tetragonal Ba3Nb2O5S2 [I4/mmm, No. 139] / DFT (r2SCAN) / Ba-5d N(EF) per eV per Ba atom 0.037 / Nb-4d N(EF) per eV per Nb atom 1.02 / O-2p N(EF) per eV per O atom 0.049 / S-3p N(EF) per eV per S atom 0.057
C7H7BO3 [Cc] / hybrid DFT (HSE06) / theoretical E_gap 3.7 eV
tetragonal ZrTiRh [P4/nmm, No. 129] / DFT (r2SCAN) / reflectance at 450 nm 51 % / reflectance at 550 nm 62 % / reflectance at 633 nm 63 % / reflectance at 650 nm 62 %
cubic Sc12Co6Si [Im-3, No. 204] / DFT (r2SCAN) / atomic volume 19 Å3/atom
Chevrel phase TbMo6Se8 / DFT (r2SCAN) / C11 111 GPa / C12 48.3 GPa / C13 56.8 GPa / C33 209 GPa / C44 46.4 GPa / C14 11.4 GPa
monoclinic NaPtI4 [C2/m, No. 12] / r2SCAN+rVV10 shifted to the HSE06 gap / theoretical absorption onset energy minus bandgap 0.30 eV / direct absorption onset at α = 10 μm⁻¹ 1.11 eV / α_direct at λ = 589 nm 8.6 per μm / ideal solar conversion efficiency of a 0.5 micron thick PV cell without phonon-assisted absorption 17.5 %
orthorhombic Ag4Zn5Sn [Immm, No. 71] / DFT (r2SCAN) / Ag-4d N(EF) per eV per Ag atom 0.049 / Zn-3d N(EF) per eV per Zn atom 0.006 / Sn-5s N(EF) per eV per Sn atom 0.059 / Sn-5p N(EF) per eV per Sn atom 0.69
rhombohedral Ba2Pt6BP [R-3m, No. 166] / DFT (r2SCAN) / P 3p PDOS per atom integrated over occupied states 3.7 / occupied P 3p band center relative to the Fermi level -5.10 eV
La2AgGaS5 [Cmc21] / DFT (r2SCAN) / minimum gallium–sulfur bond distance d_min 2.27 Å / minimum silver–sulfur bond distance d_min 2.51 Å / minimum lanthanum–sulfur bond distance d_min 2.82 Å
tetragonal Ca2Au4Zn3Al [P-4m2, No. 115] / DFT (r2SCAN) / L* (CIELAB colour) 89 / CIELAB a* -2 / CIELAB yellow-blue coordinate b* 6 / C* value in CIELAB color space 7
cubic Hf3Co6Ga2 [Im-3m, No. 229] / DFT (r2SCAN) / g(EF) 1.10 per eV per atom
triclinic GaH4Br [P1, No. 1] / r2SCAN+rVV10 shifted to the HSE06 gap / refractive index extrapolated to infinite wavelength 1.89 / electronic dielectric constant 3.57 / refractive index at a wavelength of 589 nm 1.98 / long-wavelength refractive-index anisotropy 0.237 / birefringence at 589 nm 0.284 / reciprocal dispersive power 14
orthorhombic Rb5SbS4Br2 [Amm2, No. 38] / r2SCAN+rVV10 shifted to the HSE06 gap / direct absorption onset at α = 1 μm⁻¹ 3.76 eV / theoretical absorption onset energy minus bandgap 0.27 eV / direct absorption onset at α = 10 μm⁻¹ 4.17 eV / α_direct at λ = 589 nm 0.00 per μm / ideal solar conversion efficiency of a 0.5 micron thick PV cell without phonon-assisted absorption 0.4 %
monoclinic La6Sn2Te3Se [C2/m, No. 12] / r2SCAN+rVV10 / Sn 5p PDOS per atom integrated over occupied states 3.0 / occupied Sn 5p band center relative to the Fermi level -1.34 eV / Te 5s PDOS per atom integrated over occupied states 1.6 / occupied Te 5s band center relative to the Fermi level -11.94 eV / Te 5p PDOS per atom integrated over occupied states 4.4 / occupied Te 5p band center relative to the Fermi level -3.67 eV
orthorhombic V4Mo3Ru [Pmmm, No. 47] / DFT (r2SCAN) / wavelength of the reflectance dip 460 nm / reflectivity at the bottom of the spectral dip 57 %
trigonal BaCaCu2Zn2 [P-3m1, No. 164] / DFT (r2SCAN) / real part of the dielectric function at 633 nm -9.6 / imaginary part of the dielectric constant at a wavelength of 633 nm 12
monoclinic Dy4Ni10Ga21 [C2/m, No. 12] / DFT (r2SCAN) / average net Bader charge per Dy atom 1.50 e / average net Bader charge per Ni atom -0.64 e / average net Bader charge per Ga atom 0.02 e
cubic W3Ni2N [P4_132, No. 213] / DFT (r2SCAN) / average net Bader charge per W atom 0.80 e / average net Bader charge per Ni atom -0.38 e / average net Bader charge per N atom -1.65 e
tetragonal Mg2ZrZn3 [P4/mmm, No. 123] / DFT (r2SCAN) (remark: metallic, and in good metals electrons carry most of the heat) / bulk-to-shear modulus ratio 1.61 / longitudinal speed of sound 4.99 km s⁻¹ / transverse sound velocity 2.91 km s⁻¹ / vm 3.23 km s⁻¹ / Debye temperature (ΘD) 370 K / theoretical minimum κL 0.89 W/mK
triclinic C12H11ClN4O [P-1, No. 2] / r2SCAN+rVV10 shifted to the HSE06 gap / direct absorption onset at α = 1 μm⁻¹ 3.65 eV / theoretical absorption onset energy minus bandgap 0.04 eV / direct absorption onset at α = 10 μm⁻¹ 3.75 eV / α_direct at λ = 589 nm 0.00 per μm / ideal solar conversion efficiency of a 0.5 micron thick PV cell without phonon-assisted absorption 0.7 %
orthorhombic CaPdGa3 [Cmcm, No. 63] / DFT (r2SCAN) / E_f -0.7 eV/atom
monoclinic Ca2Pd2Au3 [C2/m, No. 12] / DFT (r2SCAN) / C44 40.9 GPa / C55 24.9 GPa / C66 19.6 GPa / C15 -7.6 GPa / C25 10.1 GPa / C35 12.9 GPa
tetragonal Y2Pd3ZnGa4 [P-4m2, No. 115] / DFT (r2SCAN) / Ga 4s PDOS per atom integrated over occupied states 1.2 / occupied Ga 4s band center relative to the Fermi level -6.75 eV / Ga 4p PDOS per atom integrated over occupied states 2.4 / occupied Ga 4p band center relative to the Fermi level -2.87 eV
K2Th(BO3)2 [R-3m] / DFT (r2SCAN) / energy above hull (E_hull) 34 meV per atom / atomisation energy per atom 6.27 eV/atom / density ρ 4.39 g/cm³ / formation enthalpy with spin-orbit coupling -2.905 eV/atom
rhombohedral GaSnO2 [R-3m, No. 166] / DFT (r2SCAN) / Sn 5p PDOS per atom integrated over occupied states 1.9 / occupied Sn 5p band center relative to the Fermi level -4.73 eV / O 2p PDOS per atom integrated over occupied states 4.9 / occupied O 2p band center relative to the Fermi level -4.93 eV
tetragonal AgGaAl2 [P4/mmm, No. 123] / DFT (r2SCAN) / g(EF) 0.30 per eV per atom
orthorhombic MnFePt14 [Amm2, No. 38] / DFT (r2SCAN) / Bader volume averaged over Mn sites 9.7 Å^3 / Bader volume averaged over Fe sites 9.9 Å^3 / Bader volume averaged over Pt sites 15.9 Å^3
monoclinic NaLa(SeO3)2 [P2_1/c, No. 14] / DFT (r2SCAN) / La NQCC (absolute value) 38.2 MHz / frequency of the uppermost La NQR line 8.05 MHz
monoclinic Cs3NdTm2Se6 [C2/m, No. 12] / r2SCAN+rVV10 / average net Bader charge per Cs atom 0.77 e / average net Bader charge per Nd atom 1.89 e / average net Bader charge per Tm atom 1.92 e / average net Bader charge per Se atom -1.34 e
triclinic NaAlSi3O8 [P-1, No. 2] / DFT (r2SCAN) / C11 180 GPa / C12 27.9 GPa / C13 20.7 GPa / C22 148 GPa / C23 40.0 GPa / C33 87.5 GPa
monoclinic Cs5FeO4 [P2_1/c, No. 14] / r2SCAN+U+rVV10 / energy separation between the spin-up and spin-down valence band maxima 0.05 eV / conduction band edge splitting ΔEc between spin channels 0.04 eV
K2CdGeBr6 [R3] / r2SCAN+rVV10 / mh (∥ ab) 0.85 m_e / mh* along c 0.78 m_e